Calculated properties

We ran PBEsol+DMFT on tetragonal CoCr₂Rh₄V [I4/mmm, No. 139] and found that its largest lasting moment of a d shell in the paramagnet is 1.411 μB, its largest instantaneous moment of a d shell is 2.507 μB and its mass enhancement of the quasiparticles is 2.075.